Simulation summary

With CCSD(T)//ωB97X-D3(BJ), we obtain for the gas-phase dissociative electron attachment e⁻ + Ge2 → Ge⁻ + Ge (parent molecule: digermanium) (remark: not checked against measurements; an atom's spin-orbit lowering may be too small) a thermochemical threshold Eth(0 K) of 1.42 eV.
Calculations on the process MnI(CO)₅(g) + e⁻ → Mn(CO)₅(g) + I⁺(g) + 2e⁻ with B2GP-PLYP-D3(BJ)//ωB97X-D3(BJ) (remark: not checked against measurements; includes a large, rough spin-orbit shift) yield a thermochemical threshold Eth(0 K) of 12.03 eV.
With PBE0-D3(BJ)//ωB97X-D3(BJ), we obtain for the gas-phase dissociative ionization e⁻ + HfF4(PMe3) → HfF4⁺ + PMe3 + 2 e⁻ (remark: not checked against measurements) a thermochemical threshold Eth(0 K) of 14.81 eV.
Calculations on the gas-phase ion-pair formation e⁻ + OSiMe3 → SiMe3⁺ + O⁻ + e⁻ (parent molecule: trimethylsiloxyl radical) with ωB97M-V//ωB97X-D3(BJ) (remark: not checked against measurements) yield a thermochemical threshold Eth(0 K) of 9.64 eV.
With ωB97M-V//ωB97X-D3(BJ), we obtain for the reaction SiHBrI₂(g) + e⁻ → SiBrI₂(g) + H⁻(g) (remark: not checked against measurements) a thermochemical threshold Eth(0 K) of 2.85 eV.
Calculations on the reaction BBr₂I(g) + e⁻ → BBr₂(g) + I⁻(g) with B2GP-PLYP-D3(BJ)//ωB97X-D3(BJ) (remark: not checked against measurements) yield a thermochemical threshold Eth(0 K) of 0.46 eV.
With PBE0-D3(BJ)//ωB97X-D3(BJ), we obtain for electron-impact cracking of Sn(OH)₃ gas to Sn(OH)₂⁺ + OH + 2e⁻ (remark: not checked against measurements) a thermochemical threshold Eth(0 K) of 11.10 eV.
With CCSD(T)//ωB97X-D3(BJ), we obtain for the CS⁺ + S + 2e⁻ channel in electron ionization of gaseous CS₂ (remark: not checked against measurements) a thermochemical threshold Eth(0 K) of 15.78 eV.
With B2GP-PLYP-D3(BJ)//ωB97X-D3(BJ), we obtain for electron-impact cracking of CuCl(PF₃) gas to CuCl⁺ + PF₃ + 2e⁻ (remark: not checked against measurements) a thermochemical threshold Eth(0 K) of 11.85 eV.
Calculations on the gas-phase dissociative ionization e⁻ + IrCp(SMe2) → IrCp + Me2S⁺ + 2 e⁻ with ωB97M-V//ωB97X-D3(BJ) (remark: not checked against measurements; a ground state's spin is unsure) yield a thermochemical threshold Eth(0 K) of 10.57 eV.
Calculations on the gas-phase dissociative electron attachment e⁻ + SiF(OMe)3 → SiF(OMe)2⁻ + OCH3 with B2GP-PLYP-D3(BJ)//ωB97X-D3(BJ) (remark: not checked against measurements) yield a thermochemical threshold Eth(0 K) of 3.73 eV.
Calculations on the process InH₂F(g) + e⁻ → InHF(g) + H⁺(g) + 2e⁻ with PBE0-D3(BJ)//ωB97X-D3(BJ) (remark: not checked against measurements) yield a thermochemical threshold Eth(0 K) of 16.43 eV.
Calculations on the gas-phase ion-pair dissociation e⁻ + C₂F₅CH=CH₂ → CH₂CHCF₂CF₂⁺ + F⁻ + e⁻ (parent molecule: 3,3,4,4,4-pentafluoro-1-butene) with B2GP-PLYP-D3(BJ)//ωB97X-D3(BJ) (remark: not checked against measurements) yield a thermochemical threshold Eth(0 K) of 10.25 eV.
Calculations on the gas-phase dissociative electron attachment e⁻ + CoCp2 → CoCp + Cp⁻ with r2SCAN-D4//ωB97X-D3(BJ) (remark: not checked against measurements; a ground state's spin is unsure) yield a thermochemical threshold Eth(0 K) of 2.29 eV.
With B2GP-PLYP-D3(BJ)//ωB97X-D3(BJ), we obtain for the process SO₂Br(g) + e⁻ → SOBr(g) + O⁺(g) + 2e⁻ (remark: not checked against measurements) a thermochemical threshold Eth(0 K) of 17.30 eV.
Calculations on the gas-phase DEA pathway from Al(GeH₃)Cl₂ to the fragment anion GeH₃⁻ and its neutral counterpart AlCl₂ with ωB97M-V//ωB97X-D3(BJ) (remark: not checked against measurements) yield a thermochemical threshold Eth(0 K) of 1.34 eV.
With CCSD(T)//ωB97X-D3(BJ), we obtain for the IrO₂⁺ + H + 2e⁻ channel in electron ionization of gaseous IrO₂H (remark: not checked against measurements; some of this molecule's thresholds have a large triples correction) a thermochemical threshold Eth(0 K) of 13.87 eV.
Calculations on the gas-phase dissociative ionization e⁻ + Te(SH)2 → Te(SH)⁺ + SH + 2 e⁻ with PBE0-D3(BJ)//ωB97X-D3(BJ) (remark: not checked against measurements; a ground state's spin is unsure) yield a thermochemical threshold Eth(0 K) of 10.72 eV.
With r2SCAN-D4//ωB97X-D3(BJ), we obtain for the reaction TiCl(NH₂)(g) + e⁻ → Ti(NH₂)(g) + Cl⁻(g) (remark: not checked against measurements) a thermochemical threshold Eth(0 K) of 1.52 eV.
Calculations on the gas-phase ion-pair formation e⁻ + LaCl3(NH3) → LaCl3⁻ + NH3⁺ + e⁻ with r2SCAN-D4//ωB97X-D3(BJ) (remark: not checked against measurements) yield a thermochemical threshold Eth(0 K) of 9.64 eV.
Calculations on dissociative electron attachment to gas-phase SnF(NH₂) yielding Sn(NH₂)⁻ + F with CCSD(T)//ωB97X-D3(BJ) (remark: not checked against measurements) yield a thermochemical threshold Eth(0 K) of 4.66 eV.
With B2GP-PLYP-D3(BJ)//ωB97X-D3(BJ), we obtain for the gas-phase dissociative electron attachment e⁻ + Ir(CO)(CNMe) → Ir(CO) + CNMe⁻ (as loosely held pieces) (CNMe: methyl isocyanide) (remark: not checked against measurements) a thermochemical threshold Eth(0 K) of 2.61 eV.
Calculations on the gas-phase ion-pair formation e⁻ + GeMe3(OSiMe3) → GeMe3⁺ + OSiMe3⁻ + e⁻ with PBE0-D3(BJ)//ωB97X-D3(BJ) (remark: not checked against measurements) yield a thermochemical threshold Eth(0 K) of 8.13 eV.
Calculations on the gas-phase dissociative ionization e⁻ + GaH2(NH3) → GaH(NH3) + H⁺ + 2 e⁻ with CCSD(T)//ωB97X-D3(BJ) (remark: not checked against measurements) yield a thermochemical threshold Eth(0 K) of 15.58 eV.